Nb3TeS (space group P21/m) by r2SCAN → field gradient Vzz (Te) 8.62 ×10²¹ V/m², field gradient's asymmetry (Te) 0.77, field gradient Vzz (S) 1.33 ×10²¹ V/m², field gradient's asymmetry (S) 0.60, quadrupole coupling size (S) 2.23 MHz, highest NQR line (S) 1.18 MHz
BaAgSF (space group P4/nmm) by r2SCAN → field gradient Vzz (S) 2.51 ×10²¹ V/m², field gradient's asymmetry (S) 0.00, quadrupole coupling size (S) 4.20 MHz, highest NQR line (S) 2.10 MHz, field gradient Vzz (F) 0.76 ×10²¹ V/m², field gradient's asymmetry (F) 0.00